Simulation summary

Task: estimate the PET-OMAD-S (machine-learned potential) result for CaZnO2 (space group P4/mmm) (remark: doubtful: the cell and its end members may not have kept one structure).
Answer: energy relative to the composition-weighted average of CaO and ZnO in their Fm-3m forms 92.91 meV per atom